Computed values

At the HSE06 (partly with r2SCAN force constants) + T-matrix and Boltzmann transport level, Nb on Ge's site in zinc-blende GeSi [F-43m] (ordered model, charge -1, 2 unpaired electrons, no free-carrier scattering, 1e20 defects/cm³) (remark: the same calculation in r2SCAN missed its lab check on dopants that give free carriers; leaves out scattering by the defect's spin or reorientation; from a small supercell, whose images affect the defect strongly; the real, disordered material conducts heat much less well) shows a reduction in lattice thermal conductivity at 300 K of 62 % and an extra thermal resistivity at T = 300 K of 12 m K/kW.